compound, space group, case, theory, remark, site-projected net spin of p character (PAW sphere) [electrons]
monoclinic HfO2, P21/c, "interstitial B, charge 0, spin 1/2, about C1 symmetry, nucleus: O with 3 Hf at 2.01 to 2.11 Å, 2.63 Å from the atom with the most spin", HSE06, this charge is never the stable one, 0.014
alpha-Al2O3, R-3c, "vacancy of Al, charge -1, spin 1, about C1 symmetry, nucleus: O with 3 Al at 1.87 to 1.94 Å, with the most spin, mean of 2 alike", HSE06, -, 0.646
quartz (SiO2), P3221, "As_Si–F_i complex, charge +1, spin 1/2, about C1 symmetry, nucleus: O with 2 Si at 1.59 to 1.61 Å, 4.11 Å from the atom with the most spin", HSE06, -, 0.010